First-principles data

According to r2SCAN meta-GGA, NiAl [Pm-3m] (under a constant hydrostatic pressure of 8 GPa, in tension along [100], other stresses relaxed, stress and strain counted from the hydrostatic state) (remark: past the first instability in r2SCAN) has a length of the most stretched Ni–Ni bond at 70% tensile strain of 4.797 Å.